Within PBEsol+DMFT, a neutral vacancy on the Rh sublattice in VRhSb in F-43m (24-atom cell) is found to have a largest paramagnetic-state d-shell local moment at long times of 2.286 μB and a largest unscreened (instantaneous) d-shell local moment of 2.786 μB.
Hf4Co7Si6 in Im-3m was studied in PBEsol+DMFT, where its largest paramagnetic-state d-shell local moment at long times equals 0.130 μB and its largest unscreened (instantaneous) d-shell local moment equals 1.408 μB.
Within PBEsol+DMFT, Mg2CrMn3S8 in R-3m is found to have a largest paramagnetic-state d-shell local moment at long times of 3.046 μB and a largest unscreened (instantaneous) d-shell local moment of 3.279 μB.
Co4Cu (10-11) in R-3m (4.2 Å film) was studied in PBEsol+DMFT, where its largest paramagnetic-state d-shell local moment at long times equals 1.366 μB, its largest unscreened (instantaneous) d-shell local moment equals 1.772 μB and its effective mass enhancement equals 3.358.
Within PBEsol+DMFT, TiMnIrZn in F-43m is found to have a largest paramagnetic-state d-shell local moment at long times of 2.824 μB and a largest unscreened (instantaneous) d-shell local moment of 3.162 μB.
Within PBEsol+DMFT, Ti2Mn3Si in P6_3/mmc is found to have a largest paramagnetic-state d-shell local moment at long times of 0.500 μB, a largest unscreened (instantaneous) d-shell local moment of 2.018 μB and an effective mass enhancement of 1.499.
Ga substituting for Si (site 2 of 2) in MoSi7C8 in I-4m2 (1 in 14) was studied in PBEsol+DMFT, where its largest paramagnetic-state d-shell local moment at long times equals 1.011 μB and its largest unscreened (instantaneous) d-shell local moment equals 1.950 μB.
A W-for-Nb substitution in TiTaNb2Co8 in P-4m2 (1 in 4) was studied in PBEsol+DMFT, where its largest paramagnetic-state d-shell local moment at long times equals 0.245 μB and its largest unscreened (instantaneous) d-shell local moment equals 1.752 μB.
VRhNiZn (110) in P4mm (7.7 Å film) was studied in PBEsol+DMFT, where its largest paramagnetic-state d-shell local moment at long times equals 0.407 μB, its largest unscreened (instantaneous) d-shell local moment equals 1.948 μB and its effective mass enhancement equals 1.347.
Within PBEsol+DMFT, ScFe4As2 (100) in P4_2/mnm (6.9 Å film) is found to have a largest paramagnetic-state d-shell local moment at long times of 2.226 μB and a largest unscreened (instantaneous) d-shell local moment of 2.563 μB.
Within PBEsol+DMFT, MnIrPtGa in I-4m2 is found to have a largest paramagnetic-state d-shell local moment at long times of 3.643 μB and a largest unscreened (instantaneous) d-shell local moment of 3.795 μB.
A P-for-S substitution (site 2 of 2) in MnCr2GeS6 in R3 (1 in 18) was studied in PBEsol+DMFT, where its largest paramagnetic-state d-shell local moment at long times equals 2.938 μB and its largest unscreened (instantaneous) d-shell local moment equals 3.208 μB.
TaMo7 in P4/mmm was studied in PBEsol+DMFT, where its largest paramagnetic-state d-shell local moment at long times equals 0.080 μB and its largest unscreened (instantaneous) d-shell local moment equals 1.754 μB.
Ta2V2CN3 in P3m1 was studied in PBEsol+DMFT, where its largest paramagnetic-state d-shell local moment at long times equals 0.390 μB, its largest unscreened (instantaneous) d-shell local moment equals 1.775 μB and its effective mass enhancement equals 1.286.
Within PBEsol+DMFT, LaCo2AsN (100) in Cmcm (5.6 Å film) is found to have a largest paramagnetic-state d-shell local moment at long times of 0.676 μB, a largest unscreened (instantaneous) d-shell local moment of 1.608 μB and an effective mass enhancement of 1.887.
Within PBEsol+DMFT, an Ir-for-Rh substitution in RhPd2 in I4/mmm (1 in 9) is found to have a largest paramagnetic-state d-shell local moment at long times of 0.416 μB and a largest unscreened (instantaneous) d-shell local moment of 1.333 μB.
Within PBEsol+DMFT, CrIr3 in Pmmn is found to have a largest paramagnetic-state d-shell local moment at long times of 0.372 μB, a largest unscreened (instantaneous) d-shell local moment of 2.058 μB and an effective mass enhancement of 1.182.
Within PBEsol+DMFT, FePtNi2 in P4/mmm is found to have a largest paramagnetic-state d-shell local moment at long times of 2.699 μB and a largest unscreened (instantaneous) d-shell local moment of 2.881 μB.
Ni3Sn2Sb in Cmcm was studied in PBEsol+DMFT, where its largest paramagnetic-state d-shell local moment at long times equals 0.052 μB, its largest unscreened (instantaneous) d-shell local moment equals 0.969 μB and its effective mass enhancement equals 1.226.
Within PBEsol+DMFT, a vanadium-for-Co substitution in Co2B (dicobalt boride) in I4/mcm (6.25% V) is found to have a largest paramagnetic-state d-shell local moment at long times of 0.549 μB and a largest unscreened (instantaneous) d-shell local moment of 1.807 μB.
Ca2Ni3P4 in P-4m2 was studied in PBEsol+DMFT, where its largest paramagnetic-state d-shell local moment at long times equals 0.070 μB and its largest unscreened (instantaneous) d-shell local moment equals 0.984 μB.
Within PBEsol+DMFT, a Pt-for-Ni substitution (site 2 of 5) in Co2PdNi5 in R3m (20% Pt) is found to have a largest paramagnetic-state d-shell local moment at long times of 1.333 μB and a largest unscreened (instantaneous) d-shell local moment of 1.826 μB.
A neutral vacancy on the Ti sublattice in HfTiFe2Ir2Ga2 in P-4m2 (32-atom cell) was studied in PBEsol+DMFT, where its largest paramagnetic-state d-shell local moment at long times equals 1.084 μB and its largest unscreened (instantaneous) d-shell local moment equals 1.981 μB.
Within PBEsol+DMFT, CrFe2Rh (100) in I4/mmm (5.4 Å film) is found to have a largest paramagnetic-state d-shell local moment at long times of 3.913 μB and a largest unscreened (instantaneous) d-shell local moment of 4.086 μB.